Simulation summary

At the HSE level, Ge1 Te1 Zr1 [P4/nmm] shows a formation energy of -0.92 eV/atom.